Calculated properties

gas-phase dissociative electron attachment e⁻ + MgMe2 → MgMe⁻ + CH3 by PBE0-D3(BJ)//ωB97X-D3(BJ) (remark: not checked against measurements) → thermochemical threshold at 0 K 1.75 eV
gaseous MoCl5(SMe2), name: pentachloro(dimethyl sulfide)molybdenum by binary-encounter-Bethe (BEB) theory on Hartree-Fock orbitals with an ωB97M-V threshold (remark: not checked against measurements; its ionization threshold is unsure; Hartree-Fock's electronic state may differ from DFT's) → total electron impact ionisation cross-section at 10 eV 0.205 Å², total electron impact ionisation cross-section at 12 eV 0.694 Å², total electron impact ionisation cross-section at 15 eV 3.43 Å², total electron impact ionisation cross-section at 20 eV 10.0 Å², total electron impact ionisation cross-section at 30 eV 19.2 Å², total electron impact ionisation cross-section at 50 eV 26.6 Å²